First-principles data

r²SCAN run on LiBS₂ (P3m1), -2% axial strain in the [0001] direction finished: hole eff. mass (directional harmonic avg.) = 0.914 m0